DFT results

crystal, symmetry, method, computed widest gap near the Fermi level [eV], computed gap between filled and empty levels [eV]
AlBP2, P-4m2, PBEsol, 0.514, 0.514